compound, space group, case, theory, remark, result
V3W4, R-3, -, GGA-PBEsol, -, density of states N(E) averaged over approximately EF ± 0.4 eV 0.737 states/eV per atom
Mg2Cd3AuCu2, C222, -, r²SCAN, -, D_calc 8.541 g/cm^3; mean nearest-neighbor separation 2.844 angstrom; lattice parameter a 5.875 angstrom; unit-cell parameter b 8.040 angstrom; c lattice constant 5.844 angstrom; Au-site bond length averaged over the 12 nearest neighbours 2.889 angstrom
CoPd3Ge2, "P3m1, no. 156", -, GGA-PBEsol, -, D_calc 10.36 g/cm^3; mean nearest-neighbor separation 2.496 angstrom; lattice parameter a 4.147 angstrom; c lattice constant 11.27 angstrom; average distance from the Pd site to the atoms in its nearest-neighbour shell 2.777 angstrom
AuS2Cl, "C222_1, no. 20", uniaxial strain ∥ [100]: -0.5%, r²SCAN+D3(BJ), -, theoretical E_gap 1.16 eV
RbCuScF6, P312, -, rSCAN, -, electron spin polarization in an energy window around EF -100 %; largest local magnetic moment (spin contribution) 0.785 μB
B20 PtAl, -, uniaxial strain ∥ [001]: -1.6%, PET-MAD-S 1.6 (machine-learned potential), -, ΔE vs. the undeformed cell 2.361 meV/atom; uniaxial tensile stress (negative in compression) -3.238 GPa
AuCoO2, "P6_3/mmc, no. 194", uniaxial strain ∥ [0001]: -2.25%, r²SCAN+rVV10, -, ΔE vs. the undeformed cell 6.896 meV/atom; uniaxial tensile stress (negative in compression) -9.186 GPa
RuPtNi4Si6, "Pmm2, no. 25", -, r²SCAN, -, volume 12.2 A^3/atom
InGa2AlP4, "I-4, no. 82", -, LDA, doubtful: it includes the strain energy of another functional's geometry, formation enthalpy -0.39 eV atom⁻¹
Ti2BiAs, "R-3m, no. 166", -, PET-MAD-S 1.6 (machine-learned potential), -, volume 20.1 A^3/atom
CoNiPd4, "Amm2, no. 38", fixed IrNiPd4 cell, PBEsol+DMFT, -, largest long-lived d-shell local moment in the paramagnetic state 1.928 μB; largest instantaneous d-electron local moment 2.031 μB
WCo2Pt, I4/mmm, at 5 GPa, LDA, -, density of states N(E) averaged over approximately EF ± 0.4 eV 1.151 states/eV per atom; largest local magnetic moment (spin contribution) 0.000 μB
ScIn3C3, "P6_3/mmc, no. 194", -, HSE06, -, formation enthalpy 0.49 eV atom⁻¹
Nb5MnAu4, "P4/mmm, no. 123", -, GGA-PBEsol, -, bulk elastic modulus 200 GPa
Fe3Ir, "P6_3/mmc, no. 194", "biaxially strained by +3% in the (0001) plane, cell otherwise fixed", WC, -, density of states N(E) averaged over approximately EF ± 0.2 eV 1.346 states/eV per atom
BaPb2Te3, P-3m1, -, HSE06, -, conduction-band effective mass 0.25 m_e
strontium metaniobate, "P-31m, no. 162", -2.4% (0001) biaxial strain, SevenNet-0 (machine-learned potential), -, ΔE vs. the undeformed cell 11.65 meV/atom; average in-plane stress (tensile positive) -5.137 GPa
MnFe, "Cmmm, no. 65", +2.4% (010) biaxial strain, HSE12s, "doubtful: the run may have ended in a false, metastable or unconverged electronic or spin state", net spin moment 3.01 μB/atom
MgSiB4, "Cmmm, no. 65", -, GGA-PBEsol, -, formation enthalpy 0.12 eV atom⁻¹
HfCo3B2, P6/mmm, -, GGA-PBEsol, -, density of states N(E) averaged over approximately EF ± 0.2 eV 0.477 states/eV per atom
Y12AlSn3, P4/mmm, on the lattice of La12AlSn3, GGA-PBEsol, -, density of states N(E) averaged over approximately EF ± 0.4 eV 1.360 states/eV per atom
Ag2HgSiSTe3, Cm, -, HSE06, -, formation enthalpy -0.25 eV atom⁻¹
RbLiTeBr4Cl2, "C2, no. 5", -, MACE-MPA-0+D3(BJ) (machine-learned potential), -, lowest zone-center optical phonon frequency (negative if imaginary) 15.43 cm-1
GaAlBAs3, "Cm, no. 8", -, r²SCAN+D3(BJ), -, theoretical E_gap 0.96 eV